{"formula": "hexagonal gallium mononitride", "case": "As_N–Fe_Ga center, charge 0, spin 5/2, about C3v symmetry, nucleus: Ga with 4 N at 1.94 to 1.96 Å, 3.22 Å from the atom with the most spin, mean of 6 alike", "xc": "HSE06", "remark": "the isotropic part lacks core polarization", "isotropic ⁶⁹Ga hyperfine coupling a [MHz]": 7.47, "axial ⁶⁹Ga hyperfine coupling b (A∥ = a + 2b) [MHz]": 0.96}
{"formula": "monoclinic gallium sesquioxide", "case": "Be_Ga–In_Ga center, charge +1, spin 1, on the Ga site with 4 O at a mean 1.84 Å and the Ga site with 6 O at a mean 2.00 Å, about C1 symmetry, nucleus: Ga with 4 O at 1.82 to 1.93 Å, 3.2 Å from the atom with the most spin", "xc": "DD-PBE0 on HSE06 geometries", "remark": "the isotropic part lacks core polarization", "isotropic ⁶⁹Ga hyperfine coupling a [MHz]": -31.8, "axial ⁶⁹Ga hyperfine coupling b (A∥ = a + 2b) [MHz]": 0.58}